Calculated properties

crystal & space group & case & functional & result & expt. \\
\hline
SrSnP2O8 & P-3 & neutral O vacancy (2-fold site), 36-atom cell & GW (G₀W₀@r2SCAN) & computed widest band gap in the vicinity of the Fermi level 6.626 eV; computed gap between the highest occupied and lowest unoccupied levels 6.626 eV & undoped SrSnP2O8 (phase not stated): optical gap 3.76 eV (UV absorption edge, UV-Vis absorption) \\
In3GaP4 & P-4m2 & B substituting for Ga, 1 in 4 & DFT-r2SCAN & ΔE_sub 1.99 eV & - \\